DFT results

Formula & Space group & Case & Theory & Energy relative to the unstrained cell [meV/atom] & Mean in-plane stress, positive in tension [GPa] \\
\hline
BiSbTe$_3$ & P2$_1$/m & -1% biaxial strain in the (001) plane & DFT-LDA & 1.352 & -0.685 \\